First-principles data

Q: What does PBEsol give for CdZnTe2 (space group P3m1) (remark: doubtful)?
A: The thermal expansion coefficient along the c axis at 300 K is 5.366 10⁻⁶/K.

Q: What does PBEsol give for CaC2-type barium peroxide (remark: doubtful)?
A: The thermal expansion coefficient along the c axis at 300 K is 7.098 10⁻⁶/K.

Task: estimate the PBEsol result for cadmoselite (cadmium selenide) (remark: doubtful).
Answer: thermal expansion coefficient along the c axis at 300 K 2.474 10⁻⁶/K
Experimentally, it has a linear thermal expansion coefficient of 3 10⁻⁶/K (wurtzite, along c, 300 K).